Simulation summary

[DFT (r2SCAN)] URhGa5 in No. 123: electrons per atom (filled shells, Ga 4s) = 1.0, band centre from the Fermi level (filled shells, Ga 4s) = -6.44 eV, electrons per atom (filled shells, Ga 4p) = 1.8, band centre from the Fermi level (filled shells, Ga 4p) = -3.38 eV
[DFT (r2SCAN)] Na4Mn3PaSe8 in R-3m: electrons per atom (filled shells, Mn 3d) = 5.3, band centre from the Fermi level (filled shells, Mn 3d) = -3.18 eV, electrons per atom (filled shells, Pa 6d) = 2.8, electrons per atom (filled shells, Pa 5f) = 1.7, band centre from the Fermi level (filled shells, Pa 5f) = -1.73 eV, electrons per atom (filled shells, Se 4p) = 4.9
[r2SCAN+U] Fe3Al2Si3O12 in No. 9: electrons per atom (filled shells, Fe 3d) = 6.2, band centre from the valence band top (filled shells, Fe 3d) = -3.38 eV, electrons per atom (filled shells, Al 3p) = 0.7, band centre from the valence band top (filled shells, Al 3p) = -6.27 eV, electrons per atom (filled shells, Si 3p) = 0.9, band centre from the valence band top (filled shells, Si 3p) = -6.07 eV
[r2SCAN+U] Ba2Pb2YCu3O8 in P2221: electrons per atom (filled shells, Ba 5p) = 5.9, band centre from the valence band top (filled shells, Ba 5p) = -11.29 eV, electrons per atom (filled shells, Pb 6s) = 1.7, band centre from the valence band top (filled shells, Pb 6s) = -6.33 eV, electrons per atom (filled shells, Pb 6p) = 1.3, band centre from the valence band top (filled shells, Pb 6p) = -2.90 eV